First-principles data

| Formula | Space group | Functional | Result |
|---|---|---|---|
| RbLi2Sb | R-3m | PBEsol | elastic tensor component C13 1.29 GPa; elastic tensor component C33 25.59 GPa; elastic tensor component C44 5.42 GPa; Poisson's ratio (Voigt–Reuss–Hill average) 0.201 |
| YCr2Ga2C | P4/mmm | PBEsol | elastic tensor component C13 84.35 GPa; elastic tensor component C33 243.2 GPa; elastic tensor component C44 101.8 GPa; highest spin magnetic moment among all atomic sites 0.258 Bohr magnetons; Poisson's ratio (Voigt–Reuss–Hill average) 0.229; longitudinal wave speed cL in a polycrystal 6.625 km/s |
| VRu2Zn | P4/mmm | HSE06 | elastic tensor component C13 179.6 GPa; elastic tensor component C33 289.8 GPa; elastic tensor component C44 100.5 GPa; Poisson's ratio (Voigt–Reuss–Hill average) 0.310; longitudinal wave speed cL in a polycrystal 6.133 km/s; vt (polycrystal) 3.218 km/s |
| YSc2Ga2N5 | R-3m | PBEsol | elastic tensor component C13 102.2 GPa; elastic tensor component C33 395.4 GPa; elastic tensor component C44 78.96 GPa; Poisson's ratio (Voigt–Reuss–Hill average) 0.311; longitudinal wave speed cL in a polycrystal 7.429 km/s; vt (polycrystal) 3.893 km/s |